Calculated properties

AgCoGaZn (F-43m), lattice parameters set to IrCoZnGa values
functional: AM05
net magnetic moment μ: 0.09 μB/atom

MnNi2Pt (C2/m)
functional: HSE03
net magnetic moment μ: 1.54 μB/atom

B2FeO4 (C2/c)
functional: MS-B86bl
remark: not the ground state
net magnetic moment μ: 0.57 μB/atom

MoS4Te (P2/m)
functional: r²SCAN+rVV10
net magnetic moment μ: 0.33 μB/atom

MgMn4Nb (F-43m)
functional: HSE06 hybrid DFT
net magnetic moment μ: 2.18 μB/atom

Pr2Sn2O5S2 (I4/mmm)
functional: r2SCAN meta-GGA
net magnetic moment μ: 0.36 μB/atom

TiCoGe (P-62m)
functional: PBEsol+SOC
net magnetic moment μ: 0.05 μB/atom

hexagonal close-packed Ni
functional: r²SCAN+rVV10
net magnetic moment μ: 0.68 μB/atom
experimental value: Ni (fcc, Fm-3m): saturation moment per atom 0.61 μB (0 K)

BeMnO4Zn2 (I-42m)
functional: WC
net magnetic moment μ: 0.62 μB/atom

Fe3Si4 (I4/mmm)
functional: r2SCAN meta-GGA
net magnetic moment μ: 0.29 μB/atom

AlCu3Ni2O6 (C2/m)
functional: PBEsol+SOC
net magnetic moment μ: 0.17 μB/atom

CoMoNbTi (F-43m)
functional: PBEsol+SOC
net magnetic moment μ: 0.06 μB/atom

NiWF6 (R-3)
functional: HSE06 hybrid DFT
net magnetic moment μ: 0.00 μB/atom

Ga2GeMn2 (P-3m1)
functional: PBEsol+SOC
net magnetic moment μ: 0.84 μB/atom

Co5Nb (Cmmm), lattice parameters set to NbIr5 values
functional: DFT-LDA
net magnetic moment μ: 1.00 μB/atom

CsF6Os (R-3m)
functional: r²SCAN+SOC
net magnetic moment μ: 0.36 μB/atom